Simulation summary

monoclinic HfO2 in P21/c, Sn on Hf's site next to interstitial H, net spin 1 μB at charge 0 and 0 μB at charge -1, in a metastable form at charge 0 / HSE (remark: one charge is never the lowest (negative U); it has rearranged away from the named sites; one vibration describes it poorly; such barriers missed their lab check, and real ones can be far lower) / electron capture barrier E_b (classical, CCD, initial charge state q = 0) 0.33 eV / non-radiative electron-capture barrier by Marcus theory, starting from charge state 0 0.26 eV
4H-SiC, defect pair of Cl substituting for C and As substituting for Si, on the hexagonal site of C and the hexagonal site of Si, net spin 0 μB at charge 0 and 1 μB at charge -1 / HISS (remark: depends on the cell's size; the carrier changes its orbital on the way; such barriers missed their lab check, and real ones can be far lower) / electron capture barrier E_b (classical, CCD, initial charge state q = 0) 0.09 eV / non-radiative electron-capture barrier by Marcus theory, starting from charge state 0 0.08 eV
Si, defect pair of S at a substitutional site and Pt at a substitutional site, net spin 0 μB at charge +2 and 1 μB at charge +1 / HISS (remark: from an extrapolated curve; such barriers missed their lab check, and real ones can be far lower) / electron capture barrier E_b (classical, CCD, initial charge state q = +2) 1.42 eV